DFT results

diamond-cubic Ge, P_Ge-C_Ge associate, at the measured lattice, charge -1, C3v symmetry, atom: the defect's C, with 3 Ge as neighbours; DFT (r2SCAN); largest principal self-force constant with all other atoms frozen: 19.0 eV/Å²; on-site force constant along the intermediate principal axis (all other atoms fixed): 18.9 eV/Å²; smallest eigenvalue of the on-site force-constant matrix with all other atoms held fixed: 1.90 eV/Å²
o-HfO₂ [Pca2₁], Sr_Hf-Si_Hf associate, charge -2, C1 symmetry, atom: the defect's Si, with 4 O as neighbours; DFT (r2SCAN); largest principal self-force constant with all other atoms frozen: 40.1 eV/Å²; on-site force constant along the intermediate principal axis (all other atoms fixed): 33.3 eV/Å²; smallest eigenvalue of the on-site force-constant matrix with all other atoms held fixed: 28.6 eV/Å²
HfSiO₄ [I4₁/amd], Ti_Hf-F_O associate, charge -1, Cs symmetry, atom: the defect's F, with 1 Si and 1 Hf as neighbours; DFT (r2SCAN); largest principal self-force constant with all other atoms frozen: 27.5 eV/Å²; on-site force constant along the intermediate principal axis (all other atoms fixed): 5.74 eV/Å²; smallest eigenvalue of the on-site force-constant matrix with all other atoms held fixed: 3.05 eV/Å²
2H-WSe₂, v_Se-P_Se associate, 2H polytype, at the measured lattice, charge -1, C1 symmetry, atom: the defect's P, with 3 W as neighbours; DFT (r2SCAN); largest principal self-force constant with all other atoms frozen: 14.8 eV/Å²; on-site force constant along the intermediate principal axis (all other atoms fixed): 12.9 eV/Å²; smallest eigenvalue of the on-site force-constant matrix with all other atoms held fixed: 10.4 eV/Å²